Simulation summary

Formula, Symmetry, Case, Method, Remark, N(E) within ~0.2 eV of EF [states/eV per atom]
NaPt3Al, P6/mmm, "[0001] axis strained by +2%, remaining dimensions unchanged", TPSS, doubtful, 0.338